{"compound": "ordered Ba0.5Sr0.5MgGe", "space_group": "P4mm", "method": "r2SCAN", "mean Ba Bader volume [Å³]": 30.6, "mean Sr Bader volume [Å³]": 22.9, "mean Mg Bader volume [Å³]": 7.7, "mean Ge Bader volume [Å³]": 48.3}
{"compound": "L12 Cu3Pt", "method": "r2SCAN", "mean Pt Bader volume [Å³]": 17.7, "mean Cu Bader volume [Å³]": 10.8}
{"compound": "PtMgSe2", "space_group": "Immm", "method": "r2SCAN+rVV10", "mean Mg Bader volume [Å³]": 6.1, "mean Pt Bader volume [Å³]": 25.2, "mean Se Bader volume [Å³]": 29.5}
{"compound": "C12H9I2N3Pb", "space_group": "Cc", "method": "r2SCAN+rVV10", "mean Pb Bader volume [Å³]": 26.2, "mean C Bader volume [Å³]": 9.9, "mean N Bader volume [Å³]": 14.8, "mean H Bader volume [Å³]": 6.2, "mean I Bader volume [Å³]": 52.2}
{"compound": "Fe3Zn2MgO8", "space_group": "R-3m", "method": "r2SCAN+U", "mean Mg Bader volume [Å³]": 4.4, "mean Zn Bader volume [Å³]": 10.7, "mean Fe Bader volume [Å³]": 7.3, "mean O Bader volume [Å³]": 12.6}
{"compound": "C7H3N2O6Rb", "space_group": "C2/c", "method": "r2SCAN+rVV10", "mean Rb Bader volume [Å³]": 26.3, "mean C Bader volume [Å³]": 8.8, "mean O Bader volume [Å³]": 17.1, "mean N Bader volume [Å³]": 6.7, "mean H Bader volume [Å³]": 5.9}
{"compound": "MnFrF3", "space_group": "R-3m", "method": "r2SCAN+U", "mean Fr Bader volume [Å³]": 36.7, "mean Mn Bader volume [Å³]": 10.0, "mean F Bader volume [Å³]": 15.3}
{"compound": "NbTiGeC", "space_group": "P-6m2", "method": "r2SCAN", "mean Ti Bader volume [Å³]": 9.3, "mean Nb Bader volume [Å³]": 13.1, "mean Ge Bader volume [Å³]": 20.6, "mean C Bader volume [Å³]": 12.2}